Calculated properties

compound; system; functional; result
monoclinic (P21/c) Hf0.5Zr0.5O2 with Ga on 3.12% of the cation sites and F on 1.56% of the anion sites; stress-free, one quasi-random Zr16Hf15GaO63F cell; r2SCAN+rVV10; average Bader charge of Zr 2.68 e
antipolar orthorhombic (Pbca) ZrO2 with N on 3.12% of the anion sites and Cl on 3.12% of the anion sites; stress-free, Zr32O60N2Cl2 cell; r2SCAN+rVV10; "average Bader charge of Zr 2.67 e; average Bader charge of O -1.34 e; average Bader charge of N -1.65 e; average Bader charge of Cl -0.70 e"
rock salt ZnO with Zr on 4.17% of the cation sites and compensating vacancies on 4.17% of the cation sites; stress-free, one quasi-random Zn44Zr2O48 cell; r2SCAN+rVV10; "average Bader charge of Zr 2.62 e; average Bader charge of Zn 1.34 e; average Bader charge of O -1.33 e"